Simulation summary

1. calcium- and silicon-codoped wurtzite AlN, with 16.7% and 16.7% of cation sites occupied, respectively, (0001) film, ε$_{xx}$ = ε$_{yy}$ = -2%, single SQS cell (Al$_{32}$Ca$_{8}$Si$_{8}$N$_{48}$), single ferroelectric domain: GGA-PBEsol (remark: not checked against measurements) C11 315 GPa, C12 144 GPa, C13 104 GPa, C33 311 GPa, C44 77 GPa
2. Ti substituting for Si at the asymmetric 82° grain boundary (-1 3 -2)/(-1 0 1) in C54 TiSi2, lowest arrangement found, 4.97 antisite atoms per nm², with a the shortest axis and c the longest: PBEsol + Landauer transport (remark: the same calculation in r2SCAN missed its lab check on pure metals' clean boundaries; includes any change in the boundary's own structure; a lower structure may exist; without spin, though a magnetic state lies lower) solute-induced increase in specific grain boundary resistance 0.26 fΩ m²